Calculated properties

La3NiGaS7 [P63], at 600 K / r2SCAN / a-axis lattice thermal conductivity of a single 100 nm grain 0.71 W/(m K) / lattice thermal conductivity along the b axis within a single 100 nm grain 0.71 W/(m K) / lattice thermal conductivity along the c axis within a single 100 nm grain 1.1 W/(m K)
AgAlGeTe₄ [I4̄], electron carriers / HSE06 with spin–orbit coupling / maximum power factor per unit relaxation time (PF/τ) at 300 K 2.5 ×10¹⁰ W/(m K² s) / maximum power factor per unit relaxation time (PF/τ) at 600 K 9.6 ×10¹⁰ W/(m K² s) / maximum power factor per unit relaxation time (PF/τ) at 900 K 16 ×10¹⁰ W/(m K² s)
Ag₂O₃Te [P2₁/c] / r2SCAN / average phonon frequency of the Ag atoms 74 cm⁻¹ / average phonon frequency of the Te atoms 170 cm⁻¹ / average phonon frequency of the O atoms 361 cm⁻¹
HNa₂O₄P [P2₁/c], temp. 300 K / r2SCAN / median phonon MFP for thermal transport 3.6 nm / median group velocity of heat-carrying phonons 2.4 km/s / median relaxation time τ of the heat carriers 1.6 ps
Zn3O(SO4)2 [Cmcm], holes / HSE06 with spin–orbit coupling / Seebeck coefficient S at T = 300 K and doping concentration 1e+18 cm⁻³ 612 μV/K / Seebeck coefficient S at T = 300 K and doping concentration 1e+19 cm⁻³ 414 μV/K / Seebeck coefficient S at T = 300 K and doping concentration 1e+20 cm⁻³ 224 μV/K / Seebeck coefficient S at T = 300 K and doping concentration 1e+21 cm⁻³ 68 μV/K
CrTiAsO6 [P-31c] / r2SCAN+U / √⟨u_c²⟩ of Cr at 298 K 0.054 Å / square root of the mean-square displacement (MSD) of Cr along an axis normal to c at 298 K 0.055 Å / √⟨u_c²⟩ of Ti at 298 K 0.077 Å / square root of the mean-square displacement (MSD) of Ti along an axis normal to c at 298 K 0.055 Å / √⟨u_c²⟩ of As at 298 K 0.058 Å / square root of the mean-square displacement (MSD) of As along an axis normal to c at 298 K 0.050 Å
O₅Sc₂Ti [Cmc2₁], hole transport / r2SCAN with spin–orbit coupling / Seebeck coefficient S at T = 600 K and doping concentration 1e+18 cm⁻³ 751 μV/K / Seebeck coefficient S at T = 600 K and doping concentration 1e+19 cm⁻³ 553 μV/K / Seebeck coefficient S at T = 600 K and doping concentration 1e+20 cm⁻³ 358 μV/K / Seebeck coefficient S at T = 600 K and doping concentration 1e+21 cm⁻³ 180 μV/K
Ga4CO4 [Cmc21] / r2SCAN / rms vibrational amplitude of gallium along a single axis at T = 298 K 0.070 Å / rms vibrational amplitude of carbon along a single axis at T = 298 K 0.071 Å / rms vibrational amplitude of oxygen along a single axis at T = 298 K 0.089 Å